B3LYP-D4/C-PCM with no outer waters predicts that SbCl$_2$(OH)$_3$²⁻ (aq) (roughly square pyramidal, singlet) has a d$_{min}$(Sb–Cl) of 3.061 Å, a max. Sb-Cl bond distance of 3.193 Å, a shortest Sb–O(hydroxide) distance of 2.043 Å and a max. antimony–hydroxide bond length r(Sb–OH) of 2.055 Å.